## amorphous SiO2 with 4.1 OH per nm², band of the bend of OH bonded to Si (mixed with the Si-O stretch of OH bonded to Si; motion of the slab's own bonds; the 4th highest in wavenumber of 4 such; one mode per cell) at the reacting site before the step O-H* + Hf(NEtMe)4 → O-Hf(NEtMe)3* + HNEtMe, 1.5 nm² cell
r²SCAN+rVV10 results
remark: one small patch, and a learned potential made the glass; less sure, as it couples to atoms that were held
share of the named motion in the band: 61 %